Simulation summary

compound & system & functional & remark & result \\
\hline
gaseous MoO(NH2NH)(OH)I2 & - & ωB97X-D3(BJ) & - & μ 5.35 D \\
gaseous TiCl3Br & name: bromotrichlorotitanium & ωB97M-V without VV10//ωB97X-D3(BJ) & - & dipole moment μ 0.13 D \\
gaseous W(CO)5(OH2) & name: aquapentacarbonyltungsten & ωB97M-V without VV10//ωB97X-D3(BJ) & - & dipole moment μ 6.09 D \\
gaseous Sn(C4H9)2(C4H6S2) (C4H9 has SMILES [CH2-]CCC, C4H6S2 has SMILES CC([S-])=C(C)[S-]) & from the crystal with space group P-1, 4 formula units per primitive cell & rev-vdW-DF2 & - & μ 1.26 D; average Sn–S bond length 2.431 angstrom; average Sn–C bond length 2.185 angstrom \\
an isolated pair of neutral H and Li atoms & lowest electronic state found, positive if the Li end is positive & scalar-relativistic r²SCAN & - & dipole moment at a separation of 0.6 Å 5.05 D; dipole moment at a separation of 0.7 Å 4.91 D; dipole moment at a separation of 0.8 Å 4.84 D; dipole moment at a separation of 0.9 Å 4.85 D; dipole moment at a separation of 1 Å 4.91 D; dipole moment at a separation of 1.1 Å 5.01 D \\
free pair of neutral lithium and xenon atoms & lowest electronic state found, positive if the Xe end is positive & scalar-relativistic r²SCAN & - & dipole moment at a separation of 0.35 Å 2.82 D; dipole moment at a separation of 0.4 Å 3.26 D; dipole moment at a separation of 0.45 Å 3.43 D; dipole moment at a separation of 0.5 Å 3.29 D; dipole moment at a separation of 0.6 Å -0.05 D; dipole moment at a separation of 0.7 Å 0.14 D \\
gaseous Ta(NtBu)(NEtMe)3 & - & PBE0-D3(BJ) & - & μ 1.58 D; highest occupied molecular orbital (HOMO) energy -5.77 eV; calculated HOMO/LUMO gap, ΔE$_H$-L 5.49 eV; zero-point vibrational energy (ZPVE) 1199.7 kJ/mol; standard absolute molar entropy, 298 K 725 J/(mol K); ω of the strongest IR band (harmonic) 1341 cm⁻¹ \\
gaseous MoCpMe(CO) & name: carbonyl(cyclopentadienyl)(methyl)molybdenum & ωB97M-V without VV10//ωB97X-D3(BJ) & a ground state's spin is unsure & dipole moment μ 2.72 D \\
free pair of neutral rubidium and cadmium atoms & lowest electronic state found, positive if the Cd end is positive & scalar-relativistic r²SCAN & - & dipole moment at a separation of 0.7 Å -4.92 D; dipole moment at a separation of 0.8 Å -4.47 D; dipole moment at a separation of 0.9 Å -4.41 D; dipole moment at a separation of 1 Å -4.77 D; dipole moment at a separation of 1.1 Å -5.24 D; dipole moment at a separation of 1.2 Å -5.75 D \\
free pair of neutral yttrium and mercury atoms & lowest electronic state found, positive if the Hg end is positive & scalar-relativistic r²SCAN & - & dipole moment at a separation of 2.4 Å -2.08 D; dipole moment at a separation of 2.6 Å 0.01 D; dipole moment at a separation of 2.8 Å -0.05 D; dipole moment at a separation of 3 Å -0.12 D \\
free pair of neutral beryllium and lutetium atoms & lowest electronic state found, positive if the Lu end is positive & scalar-relativistic r²SCAN & - & dipole moment at a separation of 1.6 Å 3.06 D; dipole moment at a separation of 1.8 Å 1.71 D; dipole moment at a separation of 2 Å 2.27 D; dipole moment at a separation of 2.2 Å 2.75 D; dipole moment at a separation of 2.4 Å 1.52 D \\
free pair of neutral indium and cesium atoms & lowest electronic state found, positive if the Cs end is positive & scalar-relativistic r²SCAN & - & dipole moment at a separation of 1.4 Å 6.08 D; dipole moment at a separation of 1.5 Å 6.43 D; dipole moment at a separation of 1.6 Å 6.68 D; dipole moment at a separation of 1.8 Å 6.94 D; dipole moment at a separation of 2 Å 7.03 D; dipole moment at a separation of 2.2 Å 7.10 D \\
an isolated pair of neutral Be and Ba atoms & lowest electronic state found, positive if the Ba end is positive & scalar-relativistic r²SCAN & - & dipole moment at a separation of 2.6 Å 8.06 D \\
gaseous CH3CH(CH3)NC(CH3)NC(CH3)CH3 & - & PBE0-D3(BJ) & - & molecular dipole moment 3.21 D; highest occupied molecular orbital energy -6.60 eV; calculated energy gap between the HOMO and LUMO 6.23 eV; zero-point vibrational energy (ZPVE) 604.9 kJ/mol; S⦵ at 298 K 463 J/(mol K) \\
gaseous Pt(CH3)(cod)Cl & cod: 1,5-cyclooctadiene & ωB97X-D3(BJ) & - & μ 6.58 D \\
free pair of neutral sulfur and niobium atoms & lowest electronic state found, positive if the Nb end is positive & scalar-relativistic r²SCAN & - & dipole moment at a separation of 1.8 Å 2.83 D; dipole moment at a separation of 2 Å 3.90 D \\